Computed values

Si(100)-(2×1), with one OH and one H on each dimer, and every OH on the same side of the row, S atom (in COS; bonded to C) of reacted COS (inserted into a surface Si-Si bond), coverage 0.85 per nm²
functional: r²SCAN ΔSCF on r²SCAN+rVV10 geometries
remark: not checked against measurements; the surface is metastable, as it has a lower form; other products may be lower
initial-state term of ΔEB(S 2p3/2) relative to S attached to C in COS gas: -1.46 eV